Task: estimate the HSE06 result for GaGdO₃ [C2/m] (remark: doubtful).
Answer: hole mass (harmonic mean over directions) 2.224 m_e

Q: What does PBEsol give for ordered Hf₀.₂₅Zr₀.₇₅Ag₂ [Immm]?
A: The volume is 18.2 Å³/atom.

Task: estimate the LDA result for AlAsGa₂Sb₂ [P3m1] (+2.25% uniaxial strain along [0001], other dimensions held).
Answer: density of states within about 0.2 eV of the Fermi level 0.036 states/eV per atom, energy relative to the unstrained cell 4.811 meV/atom and uniaxial stress, positive in tension 2.626 GPa

Task: estimate the r²SCAN+D3(BJ) result for 1T-SiTe₂ (+2% uniaxial strain along [11-20]).
Answer: volume 27.9 Å³/atom